Simulation summary

Zn2Hg2SeTe2S (P1); Stillinger-Weber (force field); mean atomic volume 27.3 Å³ per atom
CuRh8 (I4/mmm); GGA-PBEsol; elastic constant C33 415.7 GPa; elastic constant C44 167.4 GPa; Poisson's ratio from the Hill-averaged bulk and shear moduli 0.288; vL (polycrystal) 6.109 km/s; polycrystalline transverse sound velocity 3.335 km/s; Debye temperature (elastic) 466.8 K
YGe2NbO8 (I-4m2), Al substituting for Ge (site 1 of 2), 1 in 8; r²SCAN; computed largest energy gap near the Fermi level 3.464 eV; computed E_gap (HOMO-LUMO) 0.000 eV
Al3Ru2 (I4/mmm), substitutional As on the Al site (As_Al) (next to 9 Al and 5 Ru), sublattice concentration 1/27; r²SCAN; ΔE_sub 0.60 eV
Hg4MgSeTe4(100) surface (Imm2), 9.1 Å thick; HISS; computed bandgap 1.72 eV
CsYbS2 (P63/mmc), As substituting for S, 1 in 16; r2SCAN+D3(BJ)-ATM; ΔE_sub 2.79 eV
CoPd3Zr2Si4 (C222); r²SCAN; magnetic moment 0.14 Bohr magnetons per atom
GaCr2C MAX phase (P6_3/mmc), substitutional B on the C site (B_C), doped with 25% boron; GGA-PBEsol; electronic DOS in a window of about ±0.4 eV centered on the Fermi energy 0.879 states/eV per atom; spin polarization around the Fermi energy 1.33 %; net μ_spin per cell 0.464 μ_B; largest atomic spin magnetic moment 0.218 μ_B
Ir2VTe3Se3 (Cm); N12 (remark: doubtful: it includes the strain energy of another functional's geometry); formation enthalpy -0.27 eV/atom
AlScCl6 (R3), 2D slab, 1 monolayer; HSE; ionization potential (IP) 8.97 eV
CuAg(100) surface (P4/nmm), 8.5 Å thick; HSE; E_vac − EF 4.17 eV
Al4InAs3Sb2(010) surface (Imm2), 6.3 Å thick; HSE; γ_surf 0.70 J m⁻²
Cu7CaO12 (Im-3), neutral Cu-site vacancy (V_Cu) (6-fold site), cell size N_atoms = 40; r²SCAN; mean outward relaxation of the nearest neighbours around the defect 0.096 Å; maximum host-atom displacement 0.251 Å
La2O3(0001) surface (R-3c), 10.3 Å thick; PBEsol+D3(BJ); ionization potential (IP) 2.81 eV
BiCuYb (P6_3mc); GGA-PBEsol (remark: doubtful); electronic DOS in a window of about ±0.2 eV centered on the Fermi energy 1.485 states/eV per atom
La2PdAl6 (P-3m1), (10-10) surface, 5.2 Å film; PET-OMAD-S (machine-learned potential); γ_surf 0.89 J m⁻²
Cs2SnBrI3 (Immm), (100) surface, 8.6 Å film; r²SCAN; ionization potential (IP) 4.66 eV
Co3B (Pnma), (100) surface, 10.2 Å film; r²SCAN; γ_surf 2.87 J m⁻²
Al3Ru5Ti2(110) surface (P2/m), 5.5 Å thick; HSE; electronic DOS in a window of about ±0.2 eV centered on the Fermi energy 0.328 states/eV per atom
Sn2NiFeV2 (I-42d); GGA-PBEsol; computed largest energy gap near the Fermi level 0.415 eV; computed E_gap (HOMO-LUMO) 0.415 eV
Co3TaTi2(001) surface (Imma), 17.6 Å thick; GGA-PBEsol; γ_surf 2.53 J m⁻²
TiMnInS3 (Cmcm), neutral In interstitial (In_i), vs. pure elements, 36 atoms/cell; BEEF-vdW (remark: not the ground state; doubtful: it includes the strain energy of another functional's geometry); energy of formation 3.25 eV
PbSi2C3 (P3m1), neutral Si-site vacancy (V_Si) (site 1 of 4), vs. pure elements, 36 atoms/cell; PET-OMat-S (machine-learned potential); energy of formation 1.86 eV
PuSb2 (Cmce), (110) surface, 6.5 Å film; PBEsol+SOC; computed bandgap 0.00 eV
Sr2Ga3 (Fdd2), (100) surface, 13.0 Å film; r²SCAN; γ_surf 0.71 J m⁻²
Rh2Cr(10-10) surface (P6_3/mmc), 4.6 Å thick; GAM (remark: doubtful: it includes the strain energy of another functional's geometry); γ_surf 2.22 J m⁻²
Ge2Bi2Se5, 2D slab; r²SCAN; ionization potential (IP) 5.63 eV
InNb6S8 (P3), neutral In-on-S antisite (In_S) (site 4 of 4), cell size N_atoms = 30; r²SCAN; mean outward relaxation of the nearest neighbours around the defect 0.070 Å
CdH2F4 (Fddd); r²SCAN; mean atomic volume 10.3 Å³ per atom
NiY2P(110) surface (Amm2), 8.3 Å thick; WC; E_vac − EF 3.15 eV
P4N3Cl11 (R3), substitutional Si on the N site (Si_N), sublattice concentration 1/6; r²SCAN; computed largest energy gap near the Fermi level 1.500 eV; computed E_gap (HOMO-LUMO) 1.500 eV
HfZr7Fe2Ni2As4 (Cm); HSE; computed bandgap 0.00 eV